Computed values

[transition-state theory on rev-vdW-DF2//r2SCAN+rVV10] clean W(110), HfCl4 adsorbed on a full inhibitor layer of trichloro(propyl)silane (bound by Si(nPr)Cl3 → SiC3H7* + 3 Cl*; 1.3 per nm²), in-plane cell area 1.48 nm² (remark: not checked against measurements; with estimated vibrations): Arrhenius activation energy of molecular desorption (250 °C) = 0.80 eV, log10 of the rate constant of molecular desorption in s⁻¹ (150 °C) = 8.8, log10 of the rate constant of molecular desorption in s⁻¹ (250 °C) = 10.6, log10 of the rate constant of molecular desorption in s⁻¹ (350 °C) = 11.9
[r²SCAN] a-In–Ga–Zn–O with cation ratio In:Ga:Zn = 10:1:1, O atom (bonded to 3 In and 1 Zn; 3.93 Å from the defect) at an O vacancy (charge +2; the missing O was bonded to 4 In; nearest metals In at 2.2 Å, In at 2.5 Å, In at 2.6 Å, In at 2.6 Å and In at 3.7 Å) (remark: such values missed their lab check; a learned potential made the glass): quadrupole coupling C_Q of ¹⁷O = 3.54 MHz, field-gradient asymmetry η = 0.29
[PBEsol ΔSCF on r2SCAN+rVV10 geometries] amorphous InGaZnO4 surface with OH at an areal density of 6.9 nm⁻², C atom (bonded to 3 H and Si; one of 2 alike) of intact adsorbed SiMe2(NMe2)2, θ = 0.86 nm⁻² (remark: its lab check passed, but had no case like this; one small patch, and a learned potential made the glass; the surface is metastable, as it has a lower form; a bond of the surface opens): core-level C 1s binding energy (from the vacuum level of the adsorbate-free surface, calibrated to one measured line) = 289.11 eV
[r2SCAN with semicore states] a-In–Ga–Zn–O with cation ratio In:Ga:Zn = 1:2:1, Zn atom (bonded to 4 O at 1.89 to 2.01 Å), melt-quench model no. 2, without defects (remark: such values missed their lab check; a learned potential made the glass): quadrupole coupling C_Q of ⁶⁷Zn = 29.4 MHz
[GGA-PBEsol] Lu-doped wurtzite AlN with Lu on 16.7% of cation sites, (0001) film, biaxial strain ε = -1%, one Al40Lu8N48 quasirandom cell, lowest-lying unconstrained +P to −P path found, 48 f.u. (remark: not checked against measurements): switching barrier = 74.3 meV per formula unit
[r2SCAN + T-matrix and Boltzmann transport] beta-Si3N4 (P63/m), interstitial B, charge +1, no free-carrier scattering, 1e20 defects/cm³, averaged over directions (remark: this method missed its lab check on dopants that give free carriers; the defect's scattering is probably a little low; this method makes the pure crystal's conductivity far too high; a defect's relative effect may be much too large): reduction of the lattice thermal conductivity at 300 K = 47 %
[detailed balance with unit sticking on rev-vdW-DF2] SiCl2 on the Si-terminated C49-TiSi2(021) surface (a < c < b) (remark: this method missed its lab check on binding energies): log10 of the desorption rate constant in s⁻¹ (200 °C) = -4.8, log10 of the desorption rate constant in s⁻¹ (300 °C) = -1.1, log10 of the desorption rate constant in s⁻¹ (400 °C) = 1.5
[harmonic transition-state theory on rev-vdW-DF2] reaction Ru(EtCp)(dmpd)* → Ru(CH3C(CH)CHC(CH2)CH3)(EtCp)* + H* on Ru(0001) precovered with 0.6 dmpd per nm², 1.59 nm² cell, dmpd: 2,4-dimethylpentadienyl (remark: this method missed its lab check on clean surfaces' barriers; may be too fast, as any rise to the separated fragments isn't counted): log10 of the forward rate constant in s⁻¹ (200 °C) = 8.4, log10 of the forward rate constant in s⁻¹ (300 °C) = 8.9, log10 of the forward rate constant in s⁻¹ (400 °C) = 9.2
[RPBE on r2SCAN geometries] aluminium nitride (AlN) (P6_3mc), PKA on the Al sublattice, hexagonal wurtzite lattice, struck atom bound to 4 nitrogen atoms, cell of 192 atoms at 0 K, a single 42.8 eV recoil in the [0.91 -0.22 -0.69 -1] direction, 48° from heading straight for a bonded atom, initial line of flight missing the nitrogen atom 4.3 Å ahead by 0.9 Å (remark: not checked against measurements): energy stored in the relaxed damage = 11.13 eV
[ωB97M-V//PBE0-D3(BJ)] gas-phase reaction MgCp(OiPr) → MgCp + OiPr (remark: not checked against measurements): bond dissociation enthalpy at 298 K = 405.6 kJ/mol, Gibbs energy of reaction at 298 K and 1 bar = 363 kJ/mol, Gibbs energy of reaction at 500 K and 1 bar = 330 kJ/mol, Gibbs energy of reaction at 700 K and 1 bar = 297 kJ/mol
[r2SCAN + T-matrix and Boltzmann transport] zinc-blende GaP (F-43m), interstitial H, charge +1, no free-carrier scattering, 1e20 defects/cm³ (remark: this method missed its lab check on dopants that give free carriers; the defect's scattering is probably a little low; rough, as an atom is too loosely held to be harmonic): reduction of the lattice thermal conductivity at 300 K = 66 %, added thermal resistivity at 300 K = 19 m K/kW
[GGA-PBEsol] LiCaSn intermetallic (P-6m2), DFT-r2SCAN optimised crystal structure: mean Fermi velocity = 4.35 ×10⁵ m/s
[LC-ωPBE-D3(BJ)/SMD//B3LYP-D4] Ga–O bond cleavage in Ga(OH)2(H2O)-OGa(OH)2(H2O) (a cluster model of Ga2O3) by HF2⁻ in aqueous solution, explicit solvation by 3 further H2O, 1 mol dm⁻³ etchant, mechanism in which the metal first coordinates the new ligand (remark: this method missed its lab check; the change with temperature is unreliable; rough, as its top isn't a saddle; the metal has fewer neighbors than in many solids, so may react far more easily than its film; the metal may hold too few waters; ωB97M-V's barriers on metals are below measured ones; forms with a further bridge, which can be much lower, were left out): log10 of the Eyring rate per bond in s⁻¹ (80 °C, 1 mol/L of etchant) = 8.3
[r2SCAN+rVV10 with its own Born charges and ε∞] rutile-type TiO2, (101) film strained 25% of the way to the lattice of SnO2, space group P1, the ideal rutile cell's axes, single domain at 0 K and fixed strain (remark: this method missed its lab check; its symmetry isn't settled; undoped rutile TiO2 comes out much too soft): static permittivity along a = 249, static permittivity along b = 237, static permittivity along c = 488
[PBE0-D3(BJ)//ωB97X-D3(BJ)] the gas-phase dissociative electron attachment e⁻ + Ru(CO)(PH3) → Ru(CO)⁻ + PH3 (remark: not checked against measurements; a ground state's spin is unsure): thermochemical threshold energy at 0 K = 0.32 eV
[optB88-vdW//rev-vdW-DF2] step in which adsorbed CH3C(O)CHC(CH2)O and adsorbed O react to give adsorbed CH2C(O)CHC(CH2)O and adsorbed OH on Pt(111) (remark: not checked against measurements): reaction energy (each species adsorbed separately) = 0.00 eV
[r2SCAN+rVV10] clean Ge(001)-(2×1) surface, reaction C2H4(g) → C2H4* (addition to dangling bonds; one C atom bonds to each site) at the two atoms of one dimer (bare Ge and bare Ge), in-plane supercell area 2.56 nm²: length of the new C-Ge bond in the product (shorter of two) = 2.02 Å, length of the new C-Ge bond in the product (longer of two) = 2.03 Å
[r2SCAN+rVV10] polar Pca2₁ phase of ZrO2 with 3.12 cat.% Ca and compensating vacancies on 1.56% of O sites, (111) film, biaxial strain ε = -1%, one Zr31CaO63 quasirandom cell, lowest-lying unconstrained +P to −P path found, 32 f.u.: volume per cation site (at the transition state) = 33.74 Å³, computed band gap (at the transition state) = 4.29 eV
[ωB97M-V/SMD//B3LYP-D4] second transition state in the aqueous cleavage of the Si-H bond of SiH(SiH3)2-H (a cluster model of silicon) by HF2⁻, 6 further explicit waters, etchant at 1 mol/L, associative path; at this point: Si-H breaks and H transfer: Si-H Wiberg bond order (bond to the leaving group) = 0.28, intrinsic atomic orbital charge on the central Si = 0.57 e, intrinsic atomic orbital charge on the leaving H = -0.26 e
[ωB97M(2)//PBE0-D3(BJ)] gas-phase reaction TiCp2(OiPr)2 → TiCp2(OH)(OiPr) + propene (remark: not checked against measurements): reaction enthalpy at 298 K = 70.9 kJ/mol
[RPBE on rescaled rev-vdW-DF2 geometries] substitutional Cl on one Si site 4.5 Å below the Si-terminated IrSi(011) surface, crystal axes b, a, c in order of increasing length (remark: the same calculation in rev-vdW-DF2 missed its lab check on pure metals; a whole plane shifted sideways, so it may depend on the slab's size): substitution energy (Cl taken from gaseous HCl minus ½ H2, Si returned to solid Si) = 4.71 eV
[r2SCAN-D4//ωB97X-D3(BJ)] the gas-phase dissociative electron attachment e⁻ + HfF4(CO) → HfF3(CO)⁻ + F (remark: not checked against measurements): thermochemical threshold energy at 0 K = 4.73 eV
[a collision-limit estimate on PBE0-D3(BJ)] gas-phase reaction Si(NEt2)(OMe)3 → Si(OMe)3 + NEt2 (remark: not checked against measurements): log10 of an upper bound on the high-pressure rate constant in s⁻¹ (200 °C) = -23.9, log10 of an upper bound on the high-pressure rate constant in s⁻¹ (300 °C) = -16.2, log10 of an upper bound on the high-pressure rate constant in s⁻¹ (400 °C) = -10.8
[optB88-vdW//rev-vdW-DF2] the reaction MoCl5* → MoCl4* + Cl* on Mo(110) precovered with 23.2 B per nm², 1.12 nm² cell (remark: the same calculation in rev-vdW-DF2 missed its lab check on clean surfaces' barriers; the saddle is mainly another motion than the bond's breaking; further bonds break past the saddle): activation barrier from the adsorbed reactant = 0.24 eV, energy of the transition state relative to the gas-phase reactant = -1.16 eV